Simulation summary

Ru2 Si1 (space group Pnma), off-stoichiometric, +0.2 at.% Si; RPBE + dilute-defect thermodynamics (remark: the same calculation in r2SCAN missed its lab check on diffusion in compounds; a lower path may exist); Q_eff ∥ b (300 °C, Ru antisite-vacancy pair, formation + migration): 8.06 eV; Q_eff ∥ b (300 °C, Si antisite-vacancy pair, formation + migration): 1.99 eV; effective E_a of diffusion by the divacancy mechanism at 300 °C, b direction, sum of formation and migration energies: 5.44 eV; effective Arrhenius activation energy at 300 °C for interstitial diffusion of Si along [010], defect formation included: 2.89 eV